At the r²SCAN level, SrCaGa2N2 [P4mm] shows a formation energy of -0.76 eV/atom.
At the r²SCAN level, Ag3PS4 [P-43n] shows a formation energy of -0.24 eV/atom.
According to r²SCAN, ordered Hf0.75Zr0.25O2 [P1] has a formation energy of -3.77 eV/atom.
According to r²SCAN+U, Na3Ni(CO3)(PO4) [P2_1/m] has a formation energy of -2.12 eV/atom.
At the r²SCAN level, Na3NpO4(OH)2 [Fdd2] shows a formation energy of -2.06 eV/atom.
At the r²SCAN+rVV10 level, YO(NO3) [Pcca] shows a formation energy of -1.90 eV/atom.
At the r²SCAN level, LiAuF4 [C2/c] shows a formation energy of -1.92 eV/atom.
At the r²SCAN level, Cu2ZnSiTe3S [Cm] shows a formation energy of -0.31 eV/atom.
According to r²SCAN, Ag2HgSiSe2S2 [Fmm2] has a formation energy of -0.36 eV/atom.
At the r²SCAN+rVV10 level, AsSeS [P2_1] shows a formation energy of -0.06 eV/atom.
At the r²SCAN+rVV10 level, Nb3Te2 [I4/mmm] shows a formation energy of -0.42 eV/atom.
According to r²SCAN+rVV10, orthorhombic CsAgCl2 has a formation energy of -1.52 eV/atom.
According to r²SCAN+U, Ba3TiNb2O9 [P-3m1] has a formation energy of -3.28 eV/atom.
At the r²SCAN+rVV10 level, ReTe2 [P-1] shows a formation energy of -0.11 eV/atom.
At the r²SCAN+U level, AgNiPd2O6 [C2/m] shows a formation energy of -0.61 eV/atom.
According to r²SCAN, CaB4O6F2 [P-1] has a formation energy of -2.95 eV/atom.
At the r²SCAN level, ZnSO4 [F-43m] shows a formation energy of -1.47 eV/atom. As measured, ZnSO4 (phase not stated) has a formation enthalpy of -982.8 kJ/mol (298 K, anhydrous).
At the r²SCAN level, MgB2O4 [C2/c] shows a formation energy of -2.73 eV/atom.
At the r²SCAN+rVV10 level, Mg4Se3S [R3m] shows a formation energy of -1.49 eV/atom.
According to r²SCAN, BaNb2O3(AsO4)2 [R-3m] has a formation energy of -2.34 eV/atom.
At the r²SCAN level, LiSr2ReO6 [I4/m] shows a formation energy of -2.58 eV/atom.
According to r²SCAN, Ho3SbO3 [C2/m] has a formation energy of -3.17 eV/atom.
According to r²SCAN, La13Gd3O24 [C2] has a formation energy of -3.68 eV/atom.
At the r²SCAN level, Ag3BiS3 [R3c] shows a formation energy of -0.22 eV/atom.